Simulation summary

H-decorated O vacancy near the interface of amorphous SiO₂ on amorphous InGaZnO₄, 5.6 Å into the amorphous SiO2 from interface 1 | HISS (remark: one site in one model; one charge is only metastable; the passivant doesn't stay bonded at the defect; an unsure charge correction; its depth differs with its charge; the same calculation in HSE06 missed its lab check) | thermodynamic transition level ε(+3/+2) relative to the valence band maximum of amorphous InGaZnO₄: 4.05 eV
O vacancy with added NH near the a-Al₂O₃/a-InGaZnO₄ interface, 6.4 Å into the amorphous InGaZnO4 from interface 1 | TASK (remark: one site in one model; a metastable level in HSE06; the passivant doesn't stay bonded at the defect; the same calculation in HSE06 missed its lab check) | thermodynamic transition level ε(+2/+1) relative to the valence band maximum of amorphous InGaZnO₄: 1.19 eV
V_O near the a-HfO₂/a-InGaZnO₄ interface, 4.1 Å into the amorphous InGaZnO4 from interface 2, at a site bonded to 1 Ga + 3 In | TASK (remark: one site in one model; a metastable level in HSE06; the glass itself may hold the carrier; the same calculation in HSE06 missed its lab check) | thermodynamic transition level ε(+1/0) relative to the valence band maximum of amorphous InGaZnO₄: 1.78 eV